At the MACE-MPA-0 (machine-learned potential) level, rock salt scandium monoselenide (-1% biaxial strain in the (001) plane) shows a lowest optical phonon at the zone centre (negative if imaginary) of 191.7 cm⁻¹. According to DFT-PBEsol, HfNbP (space group P-62m) has a volume of 16.3 Å³/atom. According to PET-OMat-S (machine-learned potential), GdSH (space group P63/mmc) has a lowest optical phonon at the zone centre (negative if imaginary) of 85.15 cm⁻¹. At the SCAN+rVV10 level, Pb2TiNbO6 (space group P4/mmm) (+1% biaxial strain in the (001) plane) shows a density of states within about 0.2 eV of the Fermi level of 0.259 states/eV per atom, an energy relative to the unstrained cell of 2.815 meV/atom and a mean in-plane stress, positive in tension of 3.638 GPa.